First-principles data

r²SCAN run on non-crystalline In–Ga–Zn oxide with [In]:[Ga]:[Zn] = 1:4:1, Ga atom (with a share of the trapped electrons; neighbours O at 1.86, 1.88 and 1.90 Å; nearest metal Ga at 2.52 Å; 1.61 Å from the defect) at an O vacancy (charge 0; the missing O was bonded to 3 Ga; nearest metals Ga at 1.6 Å, Ga at 1.7 Å, Ga at 2.4 Å, Ga at 2.8 Å and Ga at 3.2 Å) (remark: not checked against measurements; a learned potential made the glass; with the core hole its sign may differ) finished: initial-state Ga 1s binding-energy shift (relative to its element's mean in the defect-free film) = 0.31 eV, initial-state Ga 1s binding-energy shift (relative to the same atom without the defect) = 0.15 eV
r²SCAN run on In-Ga-O in the amorphous phase (In:Ga at. ratio 1:1), Ga atom (bonded to 5 O; to 4 O without the defect; 3.80 Å from the defect) at an O vacancy holding one H (charge +1; as H on metal; the missing O was bonded to 2 In and 1 Ga; nearest metals In at 1.8 Å, In at 2.0 Å, Ga at 2.8 Å, In at 3.6 Å and Ga at 3.7 Å) (remark: not checked against measurements; a learned potential made the glass; includes a lasting rearrangement of the glass; without the cell's charged background, about 0.2 eV higher per unit of positive charge; with the core hole its sign may differ) finished: initial-state Ga 1s binding-energy shift (relative to its element's mean in the defect-free film) = -0.06 eV, initial-state Ga 1s binding-energy shift (relative to the same atom without the defect) = -0.12 eV
r²SCAN run on non-crystalline In–Ga–Zn oxide with [In]:[Ga]:[Zn] = 3:2:1, Ga atom (bonded to 4 O; 3.71 Å from the defect) at an O vacancy (charge 0; the missing O was bonded to 3 In and 1 Ga; nearest metals Ga at 1.4 Å, In at 1.8 Å, In at 2.3 Å, In at 2.9 Å and Ga at 3.7 Å) (remark: not checked against measurements; a learned potential made the glass; the structure isn't a minimum in HSE06; with the core hole its sign may differ) finished: initial-state Ga 1s binding-energy shift (relative to its element's mean in the defect-free film) = -0.05 eV, initial-state Ga 1s binding-energy shift (relative to the same atom without the defect) = -0.18 eV
r²SCAN run on non-crystalline In–Ga–Zn oxide with [In]:[Ga]:[Zn] = 2:1:1, Ga atom (bonded to 5 O; to 4 O without the defect; 2.64 Å from the defect) at interstitial H (charge -1; as a hydroxyl; nearest metals Ga at 2.5 Å, Ga at 2.6 Å, In at 2.8 Å, Ga at 3.1 Å and Ga at 3.1 Å) (remark: not checked against measurements; a learned potential made the glass; it may ionize in a larger cell; metals trap two of the electrons, and in HSE06 such forms are almost never as stable as charge +1; includes a lasting rearrangement of the glass; without the cell's charged background, about 0.2 eV higher per unit of positive charge; with the core hole its sign may differ) finished: initial-state Ga 1s binding-energy shift (relative to its element's mean in the defect-free film) = 0.34 eV, initial-state Ga 1s binding-energy shift (relative to the same atom without the defect) = 0.13 eV
r²SCAN run on InGaZnO4 (amorphous, low density, 5.53 g/cm³), Ga atom (neighbours O at 1.79, 1.85, 1.86 and 1.88 Å; nearest metal Ga at 2.99 Å; 2.33 Å from the defect) at interstitial H (charge +1; as a hydroxyl; nearest metals Ga at 2.3 Å, Zn at 2.6 Å, Zn at 2.7 Å, Ga at 2.9 Å and In at 3.1 Å) (remark: not checked against measurements; a learned potential made the glass; without the cell's charged background, about 0.2 eV higher per unit of positive charge; with the core hole its sign may differ) finished: initial-state Ga 1s binding-energy shift (relative to its element's mean in the defect-free film) = 0.51 eV, initial-state Ga 1s binding-energy shift (relative to the same atom without the defect) = 0.77 eV
r²SCAN run on In-Ga-O in the amorphous phase (In:Ga at. ratio 2:1), Ga atom (bonded to 4 O; 2.35 Å from the defect) at interstitial H (charge -1; as a hydroxyl; nearest metals Ga at 2.3 Å, In at 2.6 Å, Ga at 2.7 Å, In at 3.0 Å and Ga at 3.5 Å) (remark: not checked against measurements; a learned potential made the glass; it may ionize in a larger cell; metals trap two of the electrons, and in HSE06 such forms are almost never as stable as charge +1; includes a lasting rearrangement of the glass; without the cell's charged background, about 0.2 eV higher per unit of positive charge; with the core hole its sign may differ) finished: initial-state Ga 1s binding-energy shift (relative to its element's mean in the defect-free film) = 0.53 eV, initial-state Ga 1s binding-energy shift (relative to the same atom without the defect) = 0.26 eV
r²SCAN run on amorphous In-Ga oxide (In:Ga = 1:2), Ga atom (bonded to 6 O; 3.72 Å from the defect) at an O vacancy (charge 0; the missing O was bonded to 2 In and 1 Ga; nearest metals Ga at 1.6 Å, In at 1.9 Å, In at 2.4 Å, Ga at 3.0 Å and Ga at 3.4 Å) (remark: not checked against measurements; a learned potential made the glass; with the core hole its sign may differ) finished: initial-state Ga 1s binding-energy shift (relative to its element's mean in the defect-free film) = -0.24 eV, initial-state Ga 1s binding-energy shift (relative to the same atom without the defect) = 0.17 eV
r²SCAN run on non-crystalline In–Ga–Zn oxide with [In]:[Ga]:[Zn] = 1:3:2, Ga atom (bonded to 4 O; 3.61 Å from the defect) at an O vacancy holding one H (charge +1; as H on metal; the missing O was bonded to 1 In, 1 Ga and 2 Zn; nearest metals Ga at 1.8 Å, Zn at 1.9 Å, In at 2.4 Å, Zn at 2.6 Å and Ga at 3.6 Å) (remark: not checked against measurements; a learned potential made the glass; without the cell's charged background, about 0.2 eV higher per unit of positive charge; with the core hole its sign may differ) finished: initial-state Ga 1s binding-energy shift (relative to its element's mean in the defect-free film) = 0.69 eV, initial-state Ga 1s binding-energy shift (relative to the same atom without the defect) = -0.01 eV
r²SCAN run on amorphous Ga2O3, Ga atom (bonded to 4 O; 3.92 Å from the defect) at an O vacancy (charge 0; the missing O was bonded to 4 Ga; nearest metals Ga at 1.5 Å, Ga at 1.8 Å, Ga at 2.3 Å, Ga at 2.3 Å and Ga at 3.4 Å) (remark: not checked against measurements; a learned potential made the glass; with the core hole its sign may differ) finished: initial-state Ga 1s binding-energy shift (relative to its element's mean in the defect-free film) = 0.02 eV, initial-state Ga 1s binding-energy shift (relative to the same atom without the defect) = -0.24 eV
r²SCAN run on amorphous In-Ga-Zn oxide (In:Ga:Zn = 1:1:2), Ga atom (bonded to 4 O; 3.42 Å from the defect) at an O vacancy (charge +2; the missing O was bonded to 2 In and 2 Zn; nearest metals Zn at 2.0 Å, In at 2.4 Å, In at 2.4 Å, Zn at 3.0 Å and Ga at 3.4 Å) (remark: not checked against measurements; a learned potential made the glass; includes a lasting rearrangement of the glass; without the cell's charged background, about 0.2 eV higher per unit of positive charge; with the core hole its sign may differ) finished: initial-state Ga 1s binding-energy shift (relative to its element's mean in the defect-free film) = -0.06 eV, initial-state Ga 1s binding-energy shift (relative to the same atom without the defect) = 0.39 eV
r²SCAN run on amorphous In-Ga oxide (In:Ga = 1:5), Ga atom (bonded to 4 O; 2.98 Å from the defect) at interstitial H (charge -1; as a hydroxyl; nearest metals Ga at 2.3 Å, Ga at 2.4 Å, In at 2.6 Å, Ga at 2.8 Å and Ga at 3.0 Å) (remark: not checked against measurements; a learned potential made the glass; metals trap two of the electrons, and in HSE06 such forms are almost never as stable as charge +1; without the cell's charged background, about 0.2 eV higher per unit of positive charge; with the core hole its sign may differ) finished: initial-state Ga 1s binding-energy shift (relative to its element's mean in the defect-free film) = 0.34 eV, initial-state Ga 1s binding-energy shift (relative to the same atom without the defect) = -0.15 eV
r²SCAN run on Ga-Zn-O in the amorphous phase (Ga:Zn at. ratio 5:1), Ga atom (bonded to 5 O; 3.86 Å from the defect) at interstitial H (charge -1; as a hydroxyl; nearest metals Ga at 2.3 Å, Zn at 2.4 Å, Ga at 2.5 Å, Ga at 2.6 Å and Ga at 2.7 Å) (remark: not checked against measurements; a learned potential made the glass; metals trap two of the electrons, and in HSE06 such forms are almost never as stable as charge +1; includes a lasting rearrangement of the glass; without the cell's charged background, about 0.2 eV higher per unit of positive charge; with the core hole its sign may differ) finished: initial-state Ga 1s binding-energy shift (relative to its element's mean in the defect-free film) = -0.04 eV, initial-state Ga 1s binding-energy shift (relative to the same atom without the defect) = -0.06 eV
r²SCAN run on non-crystalline In–Ga–Zn oxide with [In]:[Ga]:[Zn] = 4:2:3, Ga atom (bonded to 4 O; 3.59 Å from the defect) at interstitial H (charge +1; as a hydroxyl; nearest metals Zn at 2.4 Å, In at 2.4 Å, In at 2.7 Å, In at 2.8 Å and In at 3.0 Å) (remark: not checked against measurements; a learned potential made the glass; without the cell's charged background, about 0.2 eV higher per unit of positive charge; with the core hole its sign may differ) finished: initial-state Ga 1s binding-energy shift (relative to its element's mean in the defect-free film) = -0.25 eV, initial-state Ga 1s binding-energy shift (relative to the same atom without the defect) = 0.03 eV
r²SCAN run on amorphous In-Ga-Zn oxide (In:Ga:Zn = 2:3:1), Ga atom (bonded to 4 O; 3.11 Å from the defect) at interstitial H (charge +1; as a hydroxyl; nearest metals In at 2.7 Å, In at 2.8 Å, In at 2.9 Å, In at 2.9 Å and In at 3.0 Å) (remark: not checked against measurements; a learned potential made the glass; without the cell's charged background, about 0.2 eV higher per unit of positive charge; with the core hole its sign may differ) finished: initial-state Ga 1s binding-energy shift (relative to its element's mean in the defect-free film) = -0.01 eV, initial-state Ga 1s binding-energy shift (relative to the same atom without the defect) = 0.14 eV
r²SCAN run on amorphous Ga-Zn oxide (Ga:Zn = 1:2), Ga atom (bonded to 4 O; 3.87 Å from the defect) at an O vacancy (charge +2; the missing O was bonded to 2 Ga and 2 Zn; nearest metals Ga at 2.1 Å, Zn at 2.4 Å, Zn at 2.8 Å, Ga at 3.0 Å and Zn at 3.4 Å) (remark: not checked against measurements; a learned potential made the glass; includes a lasting rearrangement of the glass; without the cell's charged background, about 0.2 eV higher per unit of positive charge; with the core hole its sign may differ) finished: initial-state Ga 1s binding-energy shift (relative to its element's mean in the defect-free film) = 0.15 eV, initial-state Ga 1s binding-energy shift (relative to the same atom without the defect) = 0.05 eV
r²SCAN run on In-Ga-O in the amorphous phase (In:Ga at. ratio 3:1), Ga atom (bonded to 4 O; 3.91 Å from the defect) at an O vacancy (charge 0; the missing O was bonded to 4 In; nearest metals In at 1.8 Å, In at 2.2 Å, In at 2.3 Å, In at 2.4 Å and Ga at 3.6 Å) (remark: not checked against measurements; a learned potential made the glass; with the core hole its sign may differ) finished: initial-state Ga 1s binding-energy shift (relative to its element's mean in the defect-free film) = -0.14 eV, initial-state Ga 1s binding-energy shift (relative to the same atom without the defect) = -0.06 eV